Simulation summary

Within DFT-r2SCAN, Si: silicon with 1 C, 1 O, 1 Si and 1 H added, structure 3da2f3 is found to have an energy from the start of -0.52 eV.